Calculated properties

BaSrZr2O6 (space group P-6m2) by r²SCAN (remark: doubtful: the cell and its end members may not have kept one structure) => E_mix (ref. BaZrO3 and SrZrO3, both P63/mmc) 4.514 meV/atom